crystal; space group; functional; r2SCAN work of adhesion to Ni(111) [J/m^2]
rhombohedral aluminum titanium nitride (Al2Ti5N3); R-3m, no. 166; r²SCAN; 4.89